Calculated properties

According to DFT (PBE), ordered Hf₀.₂Zr₀.₈O₂ (No. 87) (biaxial ε_∥ = +1.5%, (100) plane) has an energy difference ΔE with respect to the unstrained lattice of 7.069 meV atom⁻¹ and an avg. in-plane stress (+ = tension) of 6.649 GPa.
At the PET-OMat-S (machine-learned potential) level, a sheet of CoNiO4 (-1% uniaxial strain along a shortest lattice vector) shows an energy difference ΔE with respect to the unstrained lattice of 0.983 meV atom⁻¹ and a uniaxial stress (tension positive) of -1.383 N/m.